DFT results

Compound	Symmetry	Theory	Result
Rb2Ac2ZrS6	C2/m	r2SCAN+rVV10	n(Rb 4p) per atom summed over filled states 6.0; occupied Rb 4p band center relative to the valence band maximum -9.91 eV; n(Ac 6d) per atom summed over filled states 1.8; n(Ac 5f) per atom summed over filled states 0.5; occupied Ac 5f band center relative to the valence band maximum -2.17 eV; n(Zr 4d) per atom summed over filled states 2.5
Y5Te	Cm	r2SCAN meta-GGA	formation energy from the elements -0.4 eV/atom
Sr2Au3Bi	Fmmm	r2SCAN meta-GGA	avg. Bader vol. (Sr) 19.7 Å3; avg. Bader vol. (Au) 30.4 Å3; avg. Bader vol. (Bi) 36.0 Å3
Sr2MgNi4Sn3	P-4m2	r2SCAN meta-GGA	R(450 nm) 46 %; R(550 nm) 54 %; R(633 nm) 57 %; R(650 nm) 59 %